Calculated properties

- ScFe22B6 (Fm-3m): r²SCAN bare plasma frequency ωpl 2.33 eV, rms electron group velocity at EF 2.29 ×10⁵ m/s, bulk resistivity × electron mean free path 26.6 ×10⁻¹⁶ Ω m², spin polarization of the current 50 %
- Dy5Ge3B (P63/mcm): r²SCAN bare plasma frequency ωpl 2.21 eV, rms electron group velocity at EF 2.40 ×10⁵ m/s, bulk resistivity × electron mean free path 26.0 ×10⁻¹⁶ Ω m², minimum plasma frequency 1.65 eV, ωp,max 3.03 eV, resistivity × MFP along the best axis 13.8 ×10⁻¹⁶ Ω m²
- Sr3YMn2O8 (Amm2): r2SCAN+U bare plasma frequency ωpl 2.36 eV, rms electron group velocity at EF 7.27 ×10⁵ m/s, bulk resistivity × electron mean free path 67.8 ×10⁻¹⁶ Ω m², minimum plasma frequency 0.34 eV, ωp,max 3.00 eV, resistivity × MFP along the best axis 42.8 ×10⁻¹⁶ Ω m²
- ScPd6Ge (Amm2): r²SCAN bare plasma frequency ωpl 4.21 eV, rms electron group velocity at EF 5.17 ×10⁵ m/s, bulk resistivity × electron mean free path 14.9 ×10⁻¹⁶ Ω m², minimum plasma frequency 3.92 eV, ωp,max 4.45 eV, resistivity × MFP along the best axis 13.0 ×10⁻¹⁶ Ω m²
- Sc2Cr2Ge2C (I4/mmm): r²SCAN bare plasma frequency ωpl 1.68 eV, rms electron group velocity at EF 1.72 ×10⁵ m/s, bulk resistivity × electron mean free path 33.7 ×10⁻¹⁶ Ω m², minimum plasma frequency 1.56 eV, ωp,max 1.89 eV, resistivity × MFP along the best axis 27.7 ×10⁻¹⁶ Ω m²
- Ba8BiP4 (C2/m): r2SCAN+rVV10 bare plasma frequency ωpl 0.61 eV, rms electron group velocity at EF 2.08 ×10⁵ m/s, bulk resistivity × electron mean free path 319 ×10⁻¹⁶ Ω m², minimum plasma frequency 0.45 eV, ωp,max 0.71 eV, resistivity × MFP along the best axis 214 ×10⁻¹⁶ Ω m²
- SrRuP (P4/nmm): r2SCAN+rVV10 bare plasma frequency ωpl 2.78 eV, rms electron group velocity at EF 3.51 ×10⁵ m/s, bulk resistivity × electron mean free path 24.3 ×10⁻¹⁶ Ω m², minimum plasma frequency 2.10 eV, ωp,max 3.06 eV, resistivity × MFP along the best axis 20.4 ×10⁻¹⁶ Ω m²
- NiPd2Ge4 (R-3m): r²SCAN bare plasma frequency ωpl 6.23 eV, rms electron group velocity at EF 8.53 ×10⁵ m/s, bulk resistivity × electron mean free path 11.1 ×10⁻¹⁶ Ω m², minimum plasma frequency 4.30 eV, ωp,max 7.00 eV, resistivity × MFP along the best axis 8.84 ×10⁻¹⁶ Ω m²
- La3Mg5 (Im-3m): r²SCAN bare plasma frequency ωpl 2.66 eV, rms electron group velocity at EF 3.11 ×10⁵ m/s, bulk resistivity × electron mean free path 23.2 ×10⁻¹⁶ Ω m²
- BaSr2CaPd (P4/mmm): r²SCAN bare plasma frequency ωpl 2.78 eV, rms electron group velocity at EF 4.51 ×10⁵ m/s, bulk resistivity × electron mean free path 30.2 ×10⁻¹⁶ Ω m², minimum plasma frequency 2.68 eV, ωp,max 2.98 eV, resistivity × MFP along the best axis 27.1 ×10⁻¹⁶ Ω m²
- ScMg4Au5 (P4/mmm): r²SCAN bare plasma frequency ωpl 6.75 eV, rms electron group velocity at EF 9.58 ×10⁵ m/s, bulk resistivity × electron mean free path 10.8 ×10⁻¹⁶ Ω m², minimum plasma frequency 6.38 eV, ωp,max 6.93 eV, resistivity × MFP along the best axis 10.0 ×10⁻¹⁶ Ω m²
- La2MgZrO (P4/mmm): r²SCAN bare plasma frequency ωpl 2.74 eV, rms electron group velocity at EF 3.08 ×10⁵ m/s, bulk resistivity × electron mean free path 21.8 ×10⁻¹⁶ Ω m², minimum plasma frequency 2.72 eV, ωp,max 2.79 eV, resistivity × MFP along the best axis 20.8 ×10⁻¹⁶ Ω m²
- La6NSe3S2 (C2/m): r2SCAN+rVV10 bare plasma frequency ωpl 2.87 eV, rms electron group velocity at EF 4.33 ×10⁵ m/s, bulk resistivity × electron mean free path 27.3 ×10⁻¹⁶ Ω m², minimum plasma frequency 2.25 eV, ωp,max 3.14 eV, resistivity × MFP along the best axis 23.7 ×10⁻¹⁶ Ω m²
- Sc4ZrZn (P4/mmm): r²SCAN bare plasma frequency ωpl 2.70 eV, rms electron group velocity at EF 2.45 ×10⁵ m/s, bulk resistivity × electron mean free path 18.4 ×10⁻¹⁶ Ω m², minimum plasma frequency 2.34 eV, ωp,max 2.87 eV, resistivity × MFP along the best axis 17.2 ×10⁻¹⁶ Ω m²
- LaCu4Zn8 (I4/mmm): r²SCAN bare plasma frequency ωpl 4.66 eV, rms electron group velocity at EF 5.20 ×10⁵ m/s, bulk resistivity × electron mean free path 13.0 ×10⁻¹⁶ Ω m², minimum plasma frequency 4.48 eV, ωp,max 4.74 eV, resistivity × MFP along the best axis 12.4 ×10⁻¹⁶ Ω m²
- Sc3Cu2In3 (P-62m): r²SCAN bare plasma frequency ωpl 4.15 eV, rms electron group velocity at EF 5.08 ×10⁵ m/s, bulk resistivity × electron mean free path 14.9 ×10⁻¹⁶ Ω m², minimum plasma frequency 3.19 eV, ωp,max 5.60 eV, resistivity × MFP along the best axis 8.28 ×10⁻¹⁶ Ω m²
- Ca7Pd4Sn13 (P4/m): r²SCAN bare plasma frequency ωpl 2.61 eV, rms electron group velocity at EF 4.06 ×10⁵ m/s, bulk resistivity × electron mean free path 31.1 ×10⁻¹⁶ Ω m², minimum plasma frequency 2.04 eV, ωp,max 3.48 eV, resistivity × MFP along the best axis 18.2 ×10⁻¹⁶ Ω m²
- Sr8Pt2Au3 (Cmmm): r²SCAN bare plasma frequency ωpl 2.20 eV, rms electron group velocity at EF 3.14 ×10⁵ m/s, bulk resistivity × electron mean free path 36.7 ×10⁻¹⁶ Ω m², minimum plasma frequency 2.00 eV, ωp,max 2.34 eV, resistivity × MFP along the best axis 33.3 ×10⁻¹⁶ Ω m²
- Ta2Pd3Pt4 (C2/m): r²SCAN bare plasma frequency ωpl 3.48 eV, rms electron group velocity at EF 3.86 ×10⁵ m/s, bulk resistivity × electron mean free path 16.6 ×10⁻¹⁶ Ω m², minimum plasma frequency 2.92 eV, ωp,max 3.83 eV, resistivity × MFP along the best axis 13.6 ×10⁻¹⁶ Ω m²
- La3Ni6Ga2 (Im-3m): r²SCAN bare plasma frequency ωpl 1.79 eV, rms electron group velocity at EF 1.86 ×10⁵ m/s, bulk resistivity × electron mean free path 31.8 ×10⁻¹⁶ Ω m²
- YTi (Pbcm): r²SCAN bare plasma frequency ωpl 0.49 eV, rms electron group velocity at EF 1.43 ×10⁵ m/s, bulk resistivity × electron mean free path 323 ×10⁻¹⁶ Ω m², minimum plasma frequency 0.48 eV, ωp,max 0.51 eV, resistivity × MFP along the best axis 312 ×10⁻¹⁶ Ω m²
- TaVB (Pnma): r²SCAN bare plasma frequency ωpl 3.45 eV, rms electron group velocity at EF 3.12 ×10⁵ m/s, bulk resistivity × electron mean free path 14.0 ×10⁻¹⁶ Ω m², minimum plasma frequency 2.81 eV, ωp,max 4.33 eV, resistivity × MFP along the best axis 8.89 ×10⁻¹⁶ Ω m²
- RuPdGa2 (Fm-3m): r²SCAN bare plasma frequency ωpl 5.35 eV, rms electron group velocity at EF 6.06 ×10⁵ m/s, bulk resistivity × electron mean free path 12.5 ×10⁻¹⁶ Ω m²
- Ag2Au3Sn (Cmmm): r²SCAN bare plasma frequency ωpl 7.02 eV, rms electron group velocity at EF 11.0 ×10⁵ m/s, bulk resistivity × electron mean free path 11.4 ×10⁻¹⁶ Ω m², minimum plasma frequency 6.31 eV, ωp,max 7.42 eV, resistivity × MFP along the best axis 10.6 ×10⁻¹⁶ Ω m²
- ScCuAu (I4mm): r²SCAN bare plasma frequency ωpl 4.60 eV, rms electron group velocity at EF 6.36 ×10⁵ m/s, bulk resistivity × electron mean free path 15.5 ×10⁻¹⁶ Ω m², minimum plasma frequency 4.17 eV, ωp,max 4.80 eV, resistivity × MFP along the best axis 14.9 ×10⁻¹⁶ Ω m²
- HfZrSnC (P-3m1): r²SCAN bare plasma frequency ωpl 4.87 eV, rms electron group velocity at EF 6.26 ×10⁵ m/s, bulk resistivity × electron mean free path 14.8 ×10⁻¹⁶ Ω m², minimum plasma frequency 3.20 eV, ωp,max 5.52 eV, resistivity × MFP along the best axis 12.2 ×10⁻¹⁶ Ω m²
- Sr3Rh7Zn2 (R-3m): r²SCAN bare plasma frequency ωpl 3.09 eV, rms electron group velocity at EF 2.96 ×10⁵ m/s, bulk resistivity × electron mean free path 16.5 ×10⁻¹⁶ Ω m², minimum plasma frequency 1.77 eV, ωp,max 3.57 eV, resistivity × MFP along the best axis 12.5 ×10⁻¹⁶ Ω m²
- Sr3Ni4Ga2 (C2/m): r²SCAN bare plasma frequency ωpl 3.44 eV, rms electron group velocity at EF 4.10 ×10⁵ m/s, bulk resistivity × electron mean free path 18.6 ×10⁻¹⁶ Ω m², minimum plasma frequency 1.70 eV, ωp,max 4.98 eV, resistivity × MFP along the best axis 9.96 ×10⁻¹⁶ Ω m²
- Zr3Ni2Si4 (C2/m): r²SCAN bare plasma frequency ωpl 2.59 eV, rms electron group velocity at EF 3.30 ×10⁵ m/s, bulk resistivity × electron mean free path 26.1 ×10⁻¹⁶ Ω m², minimum plasma frequency 2.35 eV, ωp,max 2.98 eV, resistivity × MFP along the best axis 20.4 ×10⁻¹⁶ Ω m²
- Sc5Mg2Fe2 (Cmce): r²SCAN bare plasma frequency ωpl 2.38 eV, rms electron group velocity at EF 2.64 ×10⁵ m/s, bulk resistivity × electron mean free path 24.7 ×10⁻¹⁶ Ω m², minimum plasma frequency 2.26 eV, ωp,max 2.60 eV, resistivity × MFP along the best axis 21.9 ×10⁻¹⁶ Ω m²
- Y3Ru4Ga4 (Immm): r²SCAN bare plasma frequency ωpl 3.39 eV, rms electron group velocity at EF 3.76 ×10⁵ m/s, bulk resistivity × electron mean free path 17.8 ×10⁻¹⁶ Ω m², minimum plasma frequency 1.98 eV, ωp,max 4.59 eV, resistivity × MFP along the best axis 10.5 ×10⁻¹⁶ Ω m²
- MgZrIr (Pnma): r²SCAN bare plasma frequency ωpl 3.90 eV, rms electron group velocity at EF 4.32 ×10⁵ m/s, bulk resistivity × electron mean free path 14.6 ×10⁻¹⁶ Ω m², minimum plasma frequency 3.21 eV, ωp,max 4.22 eV, resistivity × MFP along the best axis 12.6 ×10⁻¹⁶ Ω m²